First-principles data

formula	space group	theory	density of states within about 0.2 eV of the Fermi energy [states/eV per atom]
TaMoRh6	P-6m2	PBEsol+SOC	0.722